Computed values

At the DFT-PBE level, TiWN (space group P31m) (+2.4% biaxial strain in the (0001) plane) shows a lattice constant a of 5.263 Å, a c-axis lattice parameter of 4.720 Å, a theoretical density of 10.81 g/cc, a mean nearest-neighbor separation of 2.101 Å, a minimum first-shell coordination distance d_min of W of 2.089 Å and a distance from W to its farthest first-shell neighbor of 2.132 Å.
At the DFT-PBE level, SiGe11 (space group P3m1) shows a lattice constant a of 4.040 Å, a c-axis lattice parameter of 20.00 Å, a theoretical density of 4.859 g/cc, a mean nearest-neighbor separation of 2.474 Å, a minimum first-shell coordination distance d_min of Si of 2.442 Å and a distance from Si to its farthest first-shell neighbor of 2.461 Å.